Simulation summary

Task: estimate the r2SCAN+D3(BJ) result for tetragonal MgAl₂Se₄ (#121) (under biaxial strain of -1.5% in the (001) plane).
Answer: softest optical mode frequency at q = 0 (negative if unstable) 91.31 cm^-1, ⟨ε∞⟩ 5.037, zero-frequency electronic refractive index (directional average) 2.244 and linear birefringence (e-ray index minus o-ray index) -0.069